1. Si, substitutional Ga dopant neighboring a substitutional C dopant, charge -1, C3v symmetry: r2SCAN meta-GGA mean bond length d_C–Si from the defect C to its 3 nearest Si atoms (64-atom host supercell, 1×1×1 k-mesh) 1.979 Å, net μ_spin 0 μB